First-principles data

C20H18I2N2O6Pd [P-1]
functional: r²SCAN+rVV10
formation energy: -0.23 eV/atom